Br2 F2 Pb1 Sn1 (space group Pm, #6) by SOGGA (remark: doubtful: it includes the strain energy of another functional's geometry) => formation energy referenced to the P21/m phases of SnFBr and PbFBr -0.843 meV per atom